Computed values

- diamond (C), chlorine interstitial migration, path: the lowest for long-range travel, charge +1: r2SCAN meta-GGA (remark: this method missed its lab check) lowest eigenvalue of the saddle-point elastic dipole tensor relative to the orientation-averaged ground state (positive for lattice expansion) -24.9 eV, intermediate principal component of the activation elastic dipole, saddle point minus orientation-averaged ground state (positive if it expands the crystal) -4.3 eV, largest principal value of the saddle-point elastic dipole tensor relative to the orientationally averaged ground-state dipole tensor (positive for lattice expansion) 29.1 eV
- bixbyite In2O3 (Ia-3, #206), copper interstitial migration, path: the lowest for long-range travel, charge +1: r2SCAN meta-GGA (remark: not checked against measurements) lowest eigenvalue of the saddle-point elastic dipole tensor relative to the orientation-averaged ground state (positive for lattice expansion) -3.1 eV, intermediate principal component of the activation elastic dipole, saddle point minus orientation-averaged ground state (positive if it expands the crystal) 0.0 eV, largest principal value of the saddle-point elastic dipole tensor relative to the orientationally averaged ground-state dipole tensor (positive for lattice expansion) 1.0 eV
- diamond cubic Si (Fd-3m), Ta migration by the interstitial mechanism, path: the lowest for long-range travel, charge 0: r2SCAN meta-GGA (remark: a change of spin could lower the barrier; this method missed its lab check) lowest eigenvalue of the saddle-point elastic dipole tensor relative to the orientation-averaged ground state (positive for lattice expansion) 4.3 eV, intermediate principal component of the activation elastic dipole, saddle point minus orientation-averaged ground state (positive if it expands the crystal) 7.2 eV, largest principal value of the saddle-point elastic dipole tensor relative to the orientationally averaged ground-state dipole tensor (positive for lattice expansion) 14.1 eV
- face-centered cubic Rh, diffusion of rhodium-site zirconium via rhodium vacancies, path: the lowest for long-range travel: r2SCAN meta-GGA (remark: the same calculation in PBEsol missed its lab check) lowest eigenvalue of the saddle-point elastic dipole tensor relative to the orientation-averaged ground state (positive for lattice expansion) -2.6 eV, intermediate principal component of the activation elastic dipole, saddle point minus orientation-averaged ground state (positive if it expands the crystal) 4.3 eV, largest principal value of the saddle-point elastic dipole tensor relative to the orientationally averaged ground-state dipole tensor (positive for lattice expansion) 14.5 eV
- 4H-SiC (P63mc, #186), arsenic interstitial migration, path: the lowest for long-range travel within one plane, charge +3: HSE06 hybrid DFT (remark: not checked against measurements) lowest eigenvalue of the saddle-point elastic dipole tensor relative to the orientation-averaged ground state (positive for lattice expansion) -23.3 eV, intermediate principal component of the activation elastic dipole, saddle point minus orientation-averaged ground state (positive if it expands the crystal) -16.8 eV, largest principal value of the saddle-point elastic dipole tensor relative to the orientationally averaged ground-state dipole tensor (positive for lattice expansion) -7.1 eV
- wurtzite AlN (P63mc, #186), diffusion of aluminum-site silicon via aluminum vacancies, path: the lowest for long-range travel within one plane, charge -2: r2SCAN meta-GGA (remark: a rival form or path lies close; not checked against measurements) lowest eigenvalue of the saddle-point elastic dipole tensor relative to the orientation-averaged ground state (positive for lattice expansion) -13.6 eV, intermediate principal component of the activation elastic dipole, saddle point minus orientation-averaged ground state (positive if it expands the crystal) -6.8 eV, largest principal value of the saddle-point elastic dipole tensor relative to the orientationally averaged ground-state dipole tensor (positive for lattice expansion) 4.3 eV
- cuprite (Cu2O), zinc interstitial migration, path: the lowest for long-range travel, charge 0: DD-r2SCAN (remark: a rival form or path lies close; not checked against measurements) lowest eigenvalue of the saddle-point elastic dipole tensor relative to the orientation-averaged ground state (positive for lattice expansion) -1.8 eV, intermediate principal component of the activation elastic dipole, saddle point minus orientation-averaged ground state (positive if it expands the crystal) 1.7 eV, largest principal value of the saddle-point elastic dipole tensor relative to the orientationally averaged ground-state dipole tensor (positive for lattice expansion) 6.4 eV
- zinc blende GaP (F-43m, #216), chlorine interstitial migration, path: the lowest for long-range travel, charge +1: DFT (PBEsol) (remark: a rival form or path lies close; not checked against measurements) lowest eigenvalue of the saddle-point elastic dipole tensor relative to the orientation-averaged ground state (positive for lattice expansion) -3.6 eV, intermediate principal component of the activation elastic dipole, saddle point minus orientation-averaged ground state (positive if it expands the crystal) 4.3 eV, largest principal value of the saddle-point elastic dipole tensor relative to the orientationally averaged ground-state dipole tensor (positive for lattice expansion) 4.6 eV
- A-type La2O3, fluorine interstitial migration, path: the lowest for long-range travel within one plane, charge -1: r2SCAN meta-GGA (remark: not checked against measurements) lowest eigenvalue of the saddle-point elastic dipole tensor relative to the orientation-averaged ground state (positive for lattice expansion) 5.0 eV, intermediate principal component of the activation elastic dipole, saddle point minus orientation-averaged ground state (positive if it expands the crystal) 10.7 eV, largest principal value of the saddle-point elastic dipole tensor relative to the orientationally averaged ground-state dipole tensor (positive for lattice expansion) 20.3 eV
- θ-Al2O3, diffusion of oxygen-site chlorine via oxygen vacancies, path: the lowest for long-range travel along one line, charge +3: HSE06 hybrid DFT (remark: not checked against measurements) lowest eigenvalue of the saddle-point elastic dipole tensor relative to the orientation-averaged ground state (positive for lattice expansion) -13.1 eV, intermediate principal component of the activation elastic dipole, saddle point minus orientation-averaged ground state (positive if it expands the crystal) 7.6 eV, largest principal value of the saddle-point elastic dipole tensor relative to the orientationally averaged ground-state dipole tensor (positive for lattice expansion) 15.1 eV
- polar orthorhombic HfO2 (Pca21, #29), magnesium interstitial migration, path: the lowest for long-range travel along one line, charge +2: HSE06 hybrid DFT (remark: not checked against measurements) lowest eigenvalue of the saddle-point elastic dipole tensor relative to the orientation-averaged ground state (positive for lattice expansion) -15.3 eV, intermediate principal component of the activation elastic dipole, saddle point minus orientation-averaged ground state (positive if it expands the crystal) -3.1 eV, largest principal value of the saddle-point elastic dipole tensor relative to the orientationally averaged ground-state dipole tensor (positive for lattice expansion) 11.5 eV
- diamond-cubic Ge (Fd-3m), H migration by the interstitial mechanism, path: the lowest for long-range travel, charge +1: DFT (PBEsol) (remark: the same calculation in r2SCAN missed its lab check) lowest eigenvalue of the saddle-point elastic dipole tensor relative to the orientation-averaged ground state (positive for lattice expansion) -3.0 eV, intermediate principal component of the activation elastic dipole, saddle point minus orientation-averaged ground state (positive if it expands the crystal) -2.5 eV, largest principal value of the saddle-point elastic dipole tensor relative to the orientationally averaged ground-state dipole tensor (positive for lattice expansion) -1.3 eV
- monoclinic ZrO2 (P21/c), Pd migration by the interstitial mechanism, path: the lowest for long-range travel within one plane, charge 0: DFT (PBEsol) (remark: not checked against measurements) lowest eigenvalue of the saddle-point elastic dipole tensor relative to the orientation-averaged ground state (positive for lattice expansion) 2.1 eV, intermediate principal component of the activation elastic dipole, saddle point minus orientation-averaged ground state (positive if it expands the crystal) 13.0 eV, largest principal value of the saddle-point elastic dipole tensor relative to the orientationally averaged ground-state dipole tensor (positive for lattice expansion) 23.2 eV
- monoclinic Ga2O3, lithium interstitial migration, path: the lowest for long-range travel along one line, charge +1: r2SCAN meta-GGA (remark: not checked against measurements) lowest eigenvalue of the saddle-point elastic dipole tensor relative to the orientation-averaged ground state (positive for lattice expansion) -1.4 eV, intermediate principal component of the activation elastic dipole, saddle point minus orientation-averaged ground state (positive if it expands the crystal) -0.6 eV, largest principal value of the saddle-point elastic dipole tensor relative to the orientationally averaged ground-state dipole tensor (positive for lattice expansion) 4.3 eV
- CuAu-I ordered In0.5Ga0.5As (P-4m2, #115), aluminum interstitial migration, an ordered alloy, path: the lowest for long-range travel within one plane, charge +3: HSE06 hybrid DFT (remark: not checked against measurements) lowest eigenvalue of the saddle-point elastic dipole tensor relative to the orientation-averaged ground state (positive for lattice expansion) -3.8 eV, intermediate principal component of the activation elastic dipole, saddle point minus orientation-averaged ground state (positive if it expands the crystal) -2.7 eV, largest principal value of the saddle-point elastic dipole tensor relative to the orientationally averaged ground-state dipole tensor (positive for lattice expansion) -2.3 eV
- ordered Hf0.5Zr0.5O2 (Pc, #7), hydrogen interstitial migration, an ordered alloy, path: the lowest for long-range travel within one plane, charge +1: r2SCAN meta-GGA (remark: a rival form or path lies close; not checked against measurements) lowest eigenvalue of the saddle-point elastic dipole tensor relative to the orientation-averaged ground state (positive for lattice expansion) -4.6 eV, intermediate principal component of the activation elastic dipole, saddle point minus orientation-averaged ground state (positive if it expands the crystal) -0.6 eV, largest principal value of the saddle-point elastic dipole tensor relative to the orientationally averaged ground-state dipole tensor (positive for lattice expansion) 7.6 eV